DFT results

monoclinic NbP2 [C2/m, #12] | GGA-PBE (remark: doubtful: it includes the strain energy of another functional's geometry) | formation energy per atom -0.73 eV atom⁻¹
Si2CGe [R3m], (11-20) surface, 6.9 Å film | DFT-LDA | work function φ 4.61 eV
monoclinic In4TeSeS2 [Cm, #8], free-standing 2D crystal, 2 layers | PBE+D3(BJ) (remark: doubtful) | VBM depth below vacuum 5.41 eV
2H-SnS2 [P-3m1], neutral Sn-on-S antisite, under +1% of biaxial strain in the (0001) plane, 27-atom cell | rev-vdW-DF2 | theoretical energy separation between the highest filled and lowest empty states 0.000 eV